First-principles data

AM05 predicts that a Sn dopant on a Pb site in La5Pb3Sb (#193) (16.7% Sn) has an electronic density of states near the Fermi level (within about 0.4 eV) of 0.910 states/eV per atom.